formula	space group	case	method	energy relative to the unstrained structure [meV atom⁻¹]	uniaxial stress (tension positive) [GPa]
orthorhombic ZnGeN2	Pna21	-2% uniaxial strain along [100]	GGA-PBEsol	3.727	-5.229